Simulation summary

C10H20CuN2O4 (space group P1) by HSE => calculated band-gap energy 4.1 eV
monoclinic Bi<sub>2</sub>IrCoZr<sub>2</sub> (space group Pm, monoclinic) by HSE => calculated band-gap energy 1.2 eV